First-principles data

Calculations on SrMg3 (P63/mmc) with r2SCAN yield a crystal density of 2.222 g/cm^3, a mean NN distance of 3.283 angstrom, a cell parameter a of 7.193 angstrom, a c-axis lattice parameter of 5.355 angstrom, an average bond length from Sr to its 12 closest atoms of 3.569 angstrom and an average bond length from Mg to its 12 closest atoms of 3.473 angstrom.
Calculations on ordered Mg₀.₂₅Zn₀.₇₅O (Amm2) with MACE-MPA-0 (machine-learned potential) yield an average volume per atom of 13 Å³ per atom.
With PBEsol, we obtain for a sheet of In2Ga2Te3Se a mean 2D Young's modulus of 51.57 N/m and a mixing enthalpy ΔH_mix with respect to InGaSe₂ and InGaTe₂ in the same 2D structure of -3.112 meV atom⁻¹.
Calculations on ordered Sn₀.₁₂₅Ge₀.₁₂₅Si₀.₇₅O₂ (C2) with PBEsol yield an electron effective mass m* of 0.88 m0.
Calculations on ordered PtGe₀.₅Si₀.₅ (Pmn2₁) with PBE yield an average volume per atom of 16 Å³ per atom.
With PBEsol, we obtain for ordered Sn₀.₃₇₅Si₀.₁₂₅Ge₀.₅ (P-43m) a DOS near E_F (about ±0.4 eV) of 0.071 states/eV per atom, an isotropic shear modulus μ (Hill approximation) of 35.18 GPa, a Hill-averaged Young's modulus of 87.70 GPa, a mixing energy relative to SiGe and SnGe in the F-43m structure of 28.69 meV atom⁻¹, a Voigt-Reuss-Hill Poisson ratio ν_VRH of 0.247 and a calculated Vickers hardness (empirical relation) of 5.312 GPa.
Calculations on a neutral Fe interstitial in RuFeCl6 (P-31m) (24-atom cell) with rev-vdW-DF2 yield a DOS near E_F (about ±0.4 eV) of 0.917 states/eV per atom, a DOS spin polarization near E_F of -43.29 %, a total spin moment per cell of 18.78 Bohr magnetons and a maximum site-projected spin moment of 3.572 Bohr magnetons.
With PBEsol, we obtain for S-site N in rocksalt barium monosulfide (doped with 12.5% nitrogen) a total spin moment per cell of 1 Bohr magnetons and a maximum site-projected spin moment of 0.972 Bohr magnetons.
Calculations on a freestanding sheet of Bi₃SbTe₆ with optB86b-vdW yield an EA of 4.6 eV.
With PBEsol, we obtain for ordered Zr₀.₅Ti₀.₅O₂ (Pc) a cell parameter a of 4.948 angstrom, a lattice parameter b of 4.953 angstrom and a c-axis lattice parameter of 5.340 angstrom.
With vdW-DF-cx, we obtain for N-site Se in ZrTaCN (P4/mmm) (1 out of 8) a DOS near E_F (about ±0.4 eV) of 0.321 states/eV per atom.
With r2SCAN, we obtain for the (110) surface of Ta2W2Mo3 (C2/m) (13.1 Å film) a surface energy σ of 3.4 J/m^2.
With SevenNet-0 (machine-learned potential), we obtain for the PbSi₂Ge₃ (010) surface (Imm2) (slab thickness = 6.1 Å) a surface energy σ of 0.7 J/m^2.
With PBE, we obtain for Al3In (Pm-3m) a heat of formation of 0.2 eV per atom.
With r2SCAN, we obtain for ordered Ba₀.₅Sr₀.₅Si₂ (C222₁) a heat of formation of -0.4 eV per atom.
With PBEsol, we obtain for the half-Heusler SnCoNb (110) surface (slab thickness = 4.2 Å) a calculated energy band gap of 0.0 eV.
With LDA, we obtain for a freestanding sheet of ordered MnSe₀.₅Te₀.₅ (P4mm) (1-layer) a net magnetic moment μ of 0.7 μ_B/atom.
Calculations on BiSb₃Se₄Te₂ (Pm) with SCAN yield an electron effective mass m* of 0.12 m0.
With r²SCAN+SOC, we obtain for a neutral Sn-on-Cu antisite (site 1 of 3) in Pd-Au-Cu-Sn compound PdAu₄Cu₃Sn₄ (C2/m) (periodic cell with 36 atoms) a DOS near E_F (about ±0.4 eV) of 0.312 states/eV per atom.
With PBEsol, we obtain for a (010) slab of cobalt tungsten phosphide (CoWP) (Pnma) (slab thickness = 7.5 Å) a DOS near E_F (about ±0.2 eV) of 1.003 states/eV per atom.
With PBE, we obtain for the ordered Hf₀.₅Zr₀.₅N (110) surface (P4/mmm) (slab thickness = 4.6 Å) a WF of 2.8 eV.
Calculations on a (110) slab of Ni-Cu-Al compound NiCuAl₂ (P4/mmm) (slab thickness = 10.4 Å) with PBE yield a DOS near E_F (about ±0.2 eV) of 0.357 states/eV per atom.
With HSE06@PBE, we obtain for a freestanding sheet of MoW₂S₅Se (remark: doubtful) an EA of 3.8 eV.
Calculations on the D023 titanium trialuminide (100) surface (slab thickness = 3.9 Å) with r2SCAN yield a DOS near E_F (about ±0.2 eV) of 0.818 states/eV per atom.